Computed values

formula, space group, case, functional, remark, result, experiment
2D heterostructure PtS₂/MoₓW₁₋ₓSe₂ (x = 0.25), -, -, r2SCAN+rVV10, -, interlayer binding energy 16.2 meV/Å²; separation between the two sheets 3.47 Å; potential step due to the interface dipole 0.107 eV, -
α-Ta(110)/hexagonal PtSn(101̄0), -, -, r2SCAN+rVV10, -, ideal work of separation 3.05 J m⁻²; minimum interfacial distance 2.70 Å; ΔΦ (Ta relative to PtSn) 0.432 eV, -
cubic SrS(100)/cubic Si(100), -, -, r2SCAN+rVV10, -, minimum interfacial distance 2.28 Å; interface dipole potential step ΔV -2.15 eV, -
"trigonal MgBr₂(0001)/cubic GaN(110), coincidence cell 3", -, -, r2SCAN+rVV10, -, ideal work of separation 0.287 J m⁻²; minimum interfacial distance 3.17 Å; interface dipole potential step ΔV -0.417 eV, -
"trigonal SiTe₂(0001)/cubic ZnS(111)B, coincidence cell 3", -, -, r2SCAN+rVV10, -, minimum interfacial distance 2.61 Å; interface dipole potential step ΔV -0.620 eV, -
face-centered cubic Pt(100)/tetragonal BaAl₂Te₄(100), -, -, r2SCAN+rVV10, this method failed a lab check: work of separation, ideal work of separation 2.45 J m⁻², -
mercury thorium telluride HgTh₆Te₅, "P4/mmm, No. 123", -, r2SCAN+rVV10, -, enthalpy of formation -1.04 eV per atom, -
bcc Cs(110)/hexagonal GaN(112̄0) Schottky contact, -, -, r2SCAN+rVV10 with HSE06 band edges, this method failed a lab check: a barrier's change between two metals on one substrate, n-type Schottky barrier height 0.388 eV; p-type Schottky barrier height 2.81 eV, "Cs on GaN: Schottky barrier for electrons 0.14 eV (n-type, Ga flux and anneal, I-V), Schottky barrier for holes 3.2 eV (single crystal, (0001) face, photoemission spectroscopy)"
cubic SrTiO₃(100)/cubic Si(100), -, -, r2SCAN+rVV10 with HSE06 band edges, -, band offset VBM(SrTiO₃) − VBM(Si) -2.77 eV; band offset CBM(SrTiO₃) − CBM(Si) -0.552 eV, "the interface of Si with SrTiO3: conduction band offset 0 eV (in size, photoemission); the interface of SrTiO3 with Si: valence band offset 2.1 eV (Si's edge is the higher)"
tantalum cobalt boride Ta₆CoB₂, "P6̄2m, No. 189", "(112̄1) facet, spin-unpolarized", r²SCAN, -, surface energy per unit area 2.72 J m⁻², -
"Fd-3m C(110) on P-3m1 SrMg2N2(0001), fit 2", -, -, r2SCAN+rVV10 with HSE06 band edges, -, band offset VBM(C) − VBM(SrMg₂N₂) -1.13 eV; band offset CBM(C) − CBM(SrMg₂N₂) 1.23 eV, -
cubic Pd₃Sn(110)/orthorhombic antiperovskite Ca₃AsN(100), -, -, r2SCAN+rVV10, -, minimum interfacial distance 2.21 Å; interface dipole potential step ΔV 2.61 eV, -
TiS₂ in bilayer form, -, -, r2SCAN+rVV10, this method failed a lab check: work of separation, W_sep 0.323 J m⁻², -
TaN(101̄0) [P6̄m2]/tetragonal GeO₂(100), -, -, r2SCAN+rVV10, -, minimum interfacial distance 2.05 Å; interface dipole potential step ΔV -1.26 eV, -
"P-3m1 CaI2(0001) on I4/m Ga2Te5(101), fit 2", -, -, r2SCAN+rVV10, -, ideal work of separation 0.152 J m⁻²; minimum interfacial distance 3.74 Å; interface dipole potential step ΔV -0.118 eV, -
"cubic SrZrO₃(100)/cubic GaAs(100), coincidence cell 2", -, -, r2SCAN+rVV10, -, ideal work of separation 1.36 J m⁻²; minimum interfacial distance 1.88 Å; interface dipole potential step ΔV -1.14 eV, -